At the r²SCAN+rVV10 level, TaBTe (R-3m) shows a first-neighbor distance r(B–B) of 1.92 Å, a minimum tantalum–boron bond distance d_min of 2.42 Å and a minimum tantalum–tellurium bond distance d_min of 2.79 Å. According to r2SCAN, Sn12Au4Ba (Im-3) has a principal EFG component Vzz at the Ba site of 0.00 ×10²¹ V/m², a principal EFG component Vzz at the Sn site of -9.13 ×10²¹ V/m² and an asymmetry parameter η of the Sn EFG tensor of 0.63. According to r2SCAN, Rh6GeB3 (P21/m) has a Rh 4d partial density of states at the Fermi level per eV per Rh atom of 0.88, a Ge 4s partial density of states at the Fermi level per eV per Ge atom of 0.065, a Ge 4p partial density of states at the Fermi level per eV per Ge atom of 0.22 and a B 2p partial density of states at the Fermi level per eV per B atom of 0.11. According to HSE06, CuInPuS3 (Cmcm) has a computed band gap of 0.61 eV. According to r²SCAN+rVV10, InAgRb2Cl6 double perovskite has an In 5p PDOS per atom integrated over occupied states of 1.4, a Cl 3p PDOS per atom integrated over occupied states of 5.6 and a centre of gravity of the occupied Cl 3p states with respect to the top of the valence band of -2.43 eV. At the r²SCAN+rVV10 level, La2H2I3Cl (P3m1) shows an average La Bader charge of 1.87 e, an average H Bader charge of -0.61 e, an average I Bader charge of -0.59 e and an average Cl Bader charge of -0.73 e. At the r2SCAN level, Au6LaCa2 (P6/mmm) shows a ħω_p (intraband, unscreened) of 4.53 eV, a minimum Drude plasma frequency over polarization directions of 3.96 eV, a lowest plasmon frequency of 8.33 eV, a −Re(ε)/Im(ε) at a wavelength of 633 nm of 0.41, a solar-weighted absorptance of an optically thick sample of 41 % and a visible transmittance T_vis at a film thickness of 10 nm of 44 %. At the r2SCAN level, Co5FeGe3 (P63/mcm) shows a bare plasma frequency ωpl of 2.36 eV, a Fermi-surface rms average of vF of 2.26 ×10⁵ m/s, a ρλ of 22.9 ×10⁻¹⁶ Ω m², a smallest intraband plasma frequency of 2.07 eV, an ωp,max of 2.85 eV and a ρλ along the most favorable axis of 14.7 ×10⁻¹⁶ Ω m².